Computed values

α-cristobalite SiO2(101) surface with 4.9 single silanol groups per nm², band of the rock of CH2 bonded to two C (the 4th highest in wavenumber of 5 such; one mode per cell) at the reacting site after the step O-H* + Ir(EtCp)(cod) → O-Ir(cod)* + EtCpH (cod = 1,5-cyclooctadiene), 1.6 nm² cell by PBEsol (remark: not checked against measurements; another conformer than in r2SCAN+rVV10; the product may have lower forms; rough, from few k-points) => in-plane infrared intensity Ix + Iy per cell 2.8 km/mol